Calculated properties

## CsCl-type IrTi
RPA@r2SCAN results
ΔE (vs. Cmmm phase): 103.4 meV/atom